First-principles data

Within DFT-HSE06, the (10-10) surface of MgScNi (P-62m) (6.1 Å film) is found to have a computed energy band gap of 0.00 eV. tetragonal Pt4Si (#129) was studied in SevenNet-0 (machine-learned potential), where its lowest q = 0 optical phonon frequency ν_opt (minus sign if imaginary) equals 48.54 cm⁻¹. Within DFT-HSE06, the (010) orthorhombic Ag2SnSe3 surface (#44) (6.3 Å thick layer) is found to have an EA of 4.76 eV. Within DFT (LDA), a neutral vacant In site (site 1 of 5) in monoclinic In5AlAs3Sb3 (#6) (supercell of 24 atoms) is found to have a computed energy gap between occupied and unoccupied states of 0.000 eV. A neutral vacant Se site (next to 5 Pb and 1 Sn) in triclinic Pb5Sn2Se7 (#2) (28-atom supercell, referenced to the pure elements) was studied in DFT-r2SCAN (remark: doubtful: it includes the strain energy of another functional's geometry), where its defect formation energy equals 2.31 eV. Cd substituting for As in Cu3AsS4 (Pmn21) (1 in 4) was studied in DFT-PBEsol, where its density of states N(E) averaged over approximately EF ± 0.4 eV equals 0.420 states/eV per atom. Within DFT (LDA), the (101) L10 VIr surface (#123) (13.1 Å thick layer) is found to have a computed energy band gap of 0.00 eV. CsCrSe2 (R-3m) was studied in EV93, where its effective mass of electrons equals 0.48 m₀.